Calculated properties

crystal, symmetry, method, result
orthorhombic Hf3C2N, #71, DFT-r2SCAN, magnetization M 0.00 μB per atom
orthorhombic Ga5As5H5I2BrCl2, #31, r²SCAN with independent particles and HSE06's gap, spread of the absorption onset energy E_onset between polarisations 0.99 eV; high-frequency dielectric constant ε∞ in the independent-particle approximation 5.32; photovoltaic efficiency limit for an absorber thickness of 500 nm 8.0 %; absorption coefficient at 589 nm 0.00 per μm